{"compound": "trigonal NbTa2Cr3C6", "space_group": "P3m1", "system": "P substituting for C (P_C) (site 5 of 6), sublattice concentration 1/24", "method": "DFT-r2SCAN", "density of states within about 0.4 eV of the Fermi level [states/eV per atom]": 0.344, "spin polarisation near the Fermi level [%]": 24.92, "net spin moment of the cell [μB]": 25.64, "largest spin moment on one atom [μB]": 2.361}
{"compound": "monoclinic Cd5MgSeTe5", "space_group": "Pm", "system": "Br substituting for Se (Br_Se), sublattice concentration 1/4", "method": "r²SCAN+D4", "substitution energy [eV]": 0.82}
{"compound": "wurtzite MgTe", "space_group": "P63mc", "system": "Ir substituting for Mg, 2.78% Ir", "measured": "undoped MgTe (β, wurtzite, P63mc): band gap = 3.49 eV (direct)", "method": "r²SCANh", "computed widest gap near the Fermi level [eV]": 1.715, "computed gap between filled and empty levels [eV]": 1.715, "net spin moment of the cell [μB]": 3, "largest spin moment on one atom [μB]": 1.753}
{"compound": "orthorhombic ZnRb2Ge", "space_group": "Cmcm", "system": "neutral native Rb interstitial (Rb_i), 32-atom supercell", "method": "DFT-r2SCAN", "largest shift of a host atom [Å]": 1.547}